formula; symmetry; method; remark; energy of formation [eV per atom]
Pt3Ni5; P4/mmm; GGA-PBEsol; -; -0.05
Pt3Rh2CuAl6; Cmmm; r²SCAN; -; -0.95
Mg3 Te4 Y1; Cmmm; r²SCAN; -; -1.09
BaSnZrTiO6; P4mm; r²SCAN; -; -3.03
S2 Se2 Sn1 V1; P-3m1; GGA-PBEsol; doubtful: it includes the strain energy of another functional's geometry; -0.53
C4 N1 Ta5; R-3m; PET-OMat-S (machine-learned potential); -; -0.70
Co4 Ir1 Zr1; F-43m; HSE06; doubtful: it includes the strain energy of another functional's geometry; -0.27
Al2 Ga1 Hf3 Ir2 Pd1; Amm2; PET-MAD-S 1.6 (machine-learned potential); -; -0.93
Au5 Ta1; P4/mmm; optB88-vdW; -; -0.06
C4 Mo1 Nb3 Ti2; P3m1; GGA-PBEsol; -; -0.41
HfTiZn4Al6; I-42m; HSE06; -; -0.11
C2 Cd1 Ni1 O6; R-3; r²SCAN; -; -1.48